First-principles data

[PBEsol] AlNbO4 in Cmcm: B0 = 99 GPa
[HSE06] orthorhombic Ti4PtNiAl6 in No. 44, +0.5% biaxial strain parallel to (001): calculated band gap Eg = 0.00 eV
[r2SCAN] Pb3Cd2S5 in I4/mmm, -0.75% biaxial strain in the (100) plane: electron effective mass m* = 0.27 mₑ
[optB88-vdW] orthorhombic ordered Sr0.5Ca0.5Y2O4 in No. 38, +2.4% equibiaxial strain in (001), other strain components zero: calculated Eg (direct) = 3.289 eV
[r2SCAN] Mn2Pt10AsP in I4/mmm, spins alternating (101) planes: atomic volume = 15.5 Å³ per atom
[GAM] rhombohedral AgNi2IO6 in No. 146, -1% biaxial strain parallel to (0001) (remark: not the ground state): largest single-site spin moment (m_max) = 1.319 μB
[r2SCAN+rVV10] SnTa3Se6Te2 in P3m1, at 4.5 GPa: atomic volume = 22.3 Å³ per atom
[r2SCAN] trigonal Sr3Mg2Li2As4 in No. 164: electron effective mass m* = 0.41 mₑ
[r2SCAN+rVV10] Ta2MnS2Se4 in P3m1, spins ferromagnetic (remark: doubtful: it includes the strain energy of another functional's geometry): formation energy = -0.81 eV atom⁻¹
[r2SCAN] monoclinic Ga4NP2As in No. 8, ε_[001] = -3%, uniaxial: calculated band gap Eg = 0.18 eV
[PBEsol+SOC] MnZn6Ga6 in C2/m: magnetic moment per atom = 0.19 Bohr magnetons per atom
[PBEsol+SOC] cubic Rh2AuGe in No. 225: lowest Γ-point phonon frequency excluding acoustic modes (imaginary reported as negative) = 131.8 1/cm
[SevenNet-l3i5 (machine-learned potential)] tetragonal RuCo4Cu4 in No. 139: Hill-averaged shear modulus GH = 70.54 GPa, Hill-averaged Young's modulus = 191.8 GPa, elastic tensor component C11 = 328.8 GPa, elastic tensor component C12 = 131.8 GPa, elastic tensor component C13 = 209.4 GPa, elastic tensor component C33 = 304.6 GPa
[PET-OMat-S (machine-learned potential)] Zr2NiSi2 in Immm (remark: without LO-TO splitting): highest Γ-point phonon frequency = 384 1/cm
[PET-MAD-S 1.6 (machine-learned potential)] rhombohedral AlB4Sb3As2 in No. 160: lowest Γ-point phonon frequency excluding acoustic modes (imaginary reported as negative) = 52.12 1/cm
[GW (G0W0 from r2SCAN)] monoclinic AuCl3 (gold(III) chloride) in No. 14, +0.75% biaxial strain parallel to (001): calculated Eg (direct) = 3.279 eV, median optical transition energy = 7.887 eV
[PBEsol] monoclinic AuAl in No. 11: formation energy = -0.43 eV atom⁻¹ [experiment: AuAl (phase not stated): formation enthalpy -18.5 kcal/mol (298 K)]
[HSE06] tetragonal ordered Ba1.5Sr0.5NiPO6 in No. 115: magnetic moment per atom = 0.30 Bohr magnetons per atom
[r2SCAN] tetragonal Cu2In in No. 139: crystal density = 9.059 g cm⁻³, mean NN distance = 2.605 Å, lattice parameter a = 3.191 Å, unit cell dimension c = 8.711 Å, d_min(Cu–any atom) = 2.532 Å
[vdW-DF-cx] rhombohedral Nb6Mo in No. 148: DOS near EF (about ±0.2 eV) = 1.211 states/eV per atom
[MACE-MPA-0 (machine-learned potential)] Ag2SiTe3 in Imm2: atomic volume = 31.7 Å³ per atom
[HSE06] KMnVF6 in P312, -3% biaxial strain in the (0001) plane: lattice parameter a = 5.332 Å, unit cell dimension c = 5.843 Å, crystal density = 2.990 g cm⁻³, mean NN distance = 2.041 Å, shortest F–neighbor distance in the first coordination shell = 1.941 Å, longest F–X distance (X = first-shell neighbor) = 2.110 Å
[r2SCAN] RuIr3 in Pm-3m, on the lattice of FeIr3: calculated band gap Eg = 0.00 eV
[PBEsol+SOC] CoCrH6 in R-3: magnetic moment per atom = 0.38 Bohr magnetons per atom
[OFR2] trigonal CoNi3Ge2 in No. 156 (remark: doubtful: it includes the strain energy of another functional's geometry): formation energy = -0.21 eV atom⁻¹
[PBEsol] tetragonal MgRh4Al3 in No. 141: DOS near EF (about ±0.4 eV) = 0.193 states/eV per atom, energy relative to the ordered P4/mmm structure = -0.717 meV atom⁻¹
[PET-OMAD-S (machine-learned potential)] orthorhombic Ca3LaSe4 in No. 65, -2.25% [010] uniaxial strain, lateral dimensions fixed: strain energy Es = 5.662 meV atom⁻¹, longitudinal stress in uniaxial tension (+) or compression (−) = -3.240 GPa
[PET-OMAD-S (machine-learned potential)] orthorhombic CuInSn in No. 42: atomic volume = 21.0 Å³ per atom
[rVV10] hexagonal SiHBr3 in No. 173 (remark: without LO-TO splitting): highest Γ-point phonon frequency = 2241 1/cm
[PBEsol] chalcopyrite silver gallium sulfide: mh* (harmonic average over directions) = 0.352 mₑ, Hill-averaged shear modulus GH = 21.45 GPa, Hill-averaged Young's modulus = 58.56 GPa, elastic tensor component C11 = 93.70 GPa, elastic tensor component C12 = 64.95 GPa, elastic tensor component C13 = 62.34 GPa [experiment: shear modulus 19 GPa, Young's modulus 52 GPa, C11 87.9 GPa (tetragonal, single crystal, 298 K), C12 58.4 GPa (chalcopyrite, Brillouin scattering), C13 59.2 GPa (tetragonal, single crystal, 298 K)]
[PBEsol] Fr2CuBr5 in P4/mmm: DOS near EF (about ±0.2 eV) = 0.549 states/eV per atom
[HSE06] hexagonal BaAl2Ga2O7 in No. 176: calculated band gap Eg = 5.79 eV